Q: What does HSE06 give for a (001)-oriented Ag3 Au2 surface (C2/m) (4.5 Å film)?
A: The calculated E_gap is 0.0 eV.

Q: What does HSE06 give for a (010)-oriented Bi1 Se6 Sn5 surface (C2/m) (6.2 Å film)?
A: The calculated E_gap is 0.0 eV.

Task: estimate the HSE06 result for Sc3GeTe2 (C2/c).
Answer: calculated E_gap 0.0 eV

Q: What does HISS give for Ba2 Cu1 Pt1 (R3m)?
A: The calculated E_gap is 0.0 eV.

Q: What does OFR2 give for La1 N1 O2 Sc2 (P-3m1)?
A: The calculated E_gap is 0.0 eV.

Task: estimate the HSE06 result for the (001) surface of OsAl2 (I4/mmm) (16.6 Å film).
Answer: calculated E_gap 0.0 eV

Task: estimate the r2SCAN+SOC result for TaNb2Mo5 (I4/mmm).
Answer: calculated E_gap 0.0 eV

Task: estimate the HSE06 result for Pd8 Ti1 (I4/mmm).
Answer: calculated E_gap 0.0 eV

Q: What does PBEsol+DMFT give for Ta4CoIr5Al6 (I-42m)?
A: The calculated E_gap is 0.0 eV.

Q: What does r2SCAN give for a (11-20)-oriented Nb2GaC MAX phase surface (P6_3/mmc) (6.2 Å film)?
A: The calculated E_gap is 0.0 eV.

Q: What does HSE06 give for a (001)-oriented Al12 Co1 surface (Im-3) (7.4 Å film)?
A: The calculated E_gap is 0.0 eV.

Q: What does HSE06 give for a (11-20)-oriented F6 Sr1 Ti1 surface (R-3m) (3.6 Å film)?
A: The calculated E_gap is 7.0 eV.

Task: estimate the HISS+SOC result for the (010) surface of K2PbSn2Se4 (C2/m) (6.2 Å film).
Answer: calculated E_gap 1.5 eV

Q: What does HSE06 give for a (010)-oriented N2 O1 Zr2 surface (C2/m) (4.3 Å film)?
A: The calculated E_gap is 3.5 eV.

Task: estimate the r2SCAN result for a slab model of the (001) surface of Ba2 Cu1 O8 P2 (about 13 Å thick, with Se for the outermost O) (remark: doubtful: the gap is so narrow that the bands may be crossed or inverted).
Answer: calculated E_gap 0.0 eV

Task: estimate the r2SCAN result for a (100)-oriented Pb3 S2 Se1 surface (Immm) (4.2 Å film).
Answer: calculated E_gap 2.0 eV

Task: estimate the PBEsol result for a (001)-oriented rock-salt SrPo surface (6.8 Å film).
Answer: calculated E_gap 1.8 eV

Q: What does N12 give for a (010)-oriented Ag2 Au4 Pd5 surface (P-1) (14.5 Å film)?
A: The calculated E_gap is 0.0 eV.

Task: estimate the HSE06@PBE result for an ultrathin sheet of Bi2 Sb2 Se5 Te1.
Answer: calculated E_gap 1.1 eV

Q: What does HSE06 give for a (010)-oriented Mg2 Si1 Zn1 surface (Amm2) (5.8 Å film)?
A: The calculated E_gap is 0.0 eV.

Task: estimate the HSE06@PBE result for a (11-20)-oriented Br1 Ca2 N1 surface (R-3m) (3.7 Å film).
Answer: calculated E_gap 2.0 eV

Task: estimate the r2SCAN+D3(BJ) result for an ultrathin sheet of Mo1 Re1 S6 Ta1 (Cm) (1 layer).
Answer: calculated E_gap 1.2 eV

Q: What does HSE06 give for Na4Lu4SeS7 (R3m)?
A: The calculated E_gap is 3.2 eV.

Q: What does r2SCAN give for a (110)-oriented Au3 Cu1 Pd2 Sn6 surface (C2/m) (8.2 Å film)?
A: The calculated E_gap is 0.0 eV.